- Ag3Bi2 in P-3m1: GGA-PBEsol frequency of the lowest Γ-point optical mode (negative values denote imaginary frequencies) 58.89 cm^-1
- LiCrRu2 in Fm-3m, +0.5% biaxial strain in the (001) plane: GGA-PBE frequency of the lowest Γ-point optical mode (negative values denote imaginary frequencies) 96.55 cm^-1
- wurtzite SiGe in P6_3mc, -1.5% uniaxial strain along [11-20]: vdW-DF-C09 frequency of the lowest Γ-point optical mode (negative values denote imaginary frequencies) 60.40 cm^-1
- SrTi2HfO6 in Imm2: SevenNet-0 (machine-learned potential) frequency of the lowest Γ-point optical mode (negative values denote imaginary frequencies) -116.2 cm^-1